DFT results

Compound, Case, Method, Remark, "E_B(Zn 2p) − ⟨E_B(Zn 2p, defect-free film)⟩ [eV]"
amorphous indium-zinc oxide (1:5 In:Zn), "Zn atom (with a share of the trapped electrons; neighbours O at 1.93, 1.98 and 2.07 Å; nearest metal Zn at 2.43 Å; 1.5 Å from the defect) at an O vacancy (charge 0; the missing O was bonded to 1 In and 3 Zn; nearest metals Zn at 1.3 Å, Zn at 1.5 Å, Zn at 2.1 Å, In at 2.6 Å and In at 3.4 Å)", r2SCAN ΔSCF, not checked against measurements; a learned potential made the glass; includes a lasting rearrangement of the glass, -0.23
amorphous In-Ga-Zn-O (In:Ga:Zn = 1:3:6), "Zn atom (with a share of the trapped electrons; neighbours O at 1.99, 2.05 and 2.05 Å; nearest metal Zn at 2.51 Å; 4.37 Å from the defect) at interstitial H (charge -1; as a hydroxyl; nearest metals Zn at 2.5 Å, Ga at 2.5 Å, Zn at 2.5 Å, Ga at 2.7 Å and Zn at 3.0 Å)", LAK ΔSCF on r2SCAN geometries, "not checked against measurements; a learned potential made the glass; metals trap two of the electrons, and in HSE06 such forms are almost never as stable as charge +1; includes a lasting rearrangement of the glass; without the cell's charged background, about 0.2 eV higher per unit of positive charge", -0.02
amorphous gallium-zinc oxide (1:1 Ga:Zn), "Zn atom (neighbours O at 1.93, 1.98, 2.23 and 2.36 Å; H at 1.69 Å; nearest metal Zn at 2.74 Å; 1.69 Å from the defect) at interstitial H (charge -1; as H on metal; nearest metals Zn at 1.7 Å, Zn at 1.7 Å, Zn at 2.8 Å, Zn at 3.1 Å and Ga at 3.2 Å)", r2SCAN ΔSCF, "not checked against measurements; a learned potential made the glass; usually not the lowest form at this charge; without the cell's charged background, about 0.2 eV higher per unit of positive charge", 0.02
amorphous Ga-Zn oxide (Ga:Zn = 1:5), "Zn atom (with a share of the trapped electrons; neighbours O at 2.01 and 2.04 Å; H at 1.77 Å; nearest metal Ga at 2.41 Å; 1.25 Å from the defect) at an O vacancy with one H 2.3 Å away (charge -1; as H on metal; the missing O was bonded to 1 Ga and 3 Zn; the metals nearest to the vacant site are Zn at 1.3 Å, Ga at 1.5 Å, Zn at 2.0 Å, Zn at 2.4 Å and Zn at 3.5 Å)", HSE06 ΔSCF on r2SCAN geometries, "not checked against measurements; a learned potential made the glass; metals trap two of the electrons, and in HSE06 such forms are almost never as stable as charge +1; without the cell's charged background, about 0.2 eV higher per unit of positive charge", 0.17
amorphous In-Ga-Zn-O (In:Ga:Zn = 1:2:1), "Zn atom (with a share of the trapped electrons; neighbours O at 1.94, 2.09 and 2.33 Å; nearest metal Ga at 2.49 Å; 1.63 Å from the defect) at an O vacancy (charge 0; the missing O was bonded to 2 Ga and 1 Zn; nearest metals Zn at 1.6 Å, Ga at 1.7 Å, Ga at 2.3 Å, Ga at 2.8 Å and Zn at 3.7 Å)", r2SCAN ΔSCF, not checked against measurements; a learned potential made the glass, -0.12